1. hexagonal SSeW [P-6m2, hexagonal], -1% biaxial strain parallel to (0001): SevenNet-0+D3(BJ) (machine-learned potential) energy relative to the unstrained structure 2.946 meV atom⁻¹, mean biaxial stress (tension positive) -2.539 GPa
2. tungsten(IV) sulfide, freestanding sheet, uniaxially strained by +1% along a shortest lattice vector, transverse dimensions unchanged: MACE-MPA-0 (machine-learned potential) energy relative to the unstrained structure 1.294 meV atom⁻¹, uniaxial stress (tension positive) 1.395 N/m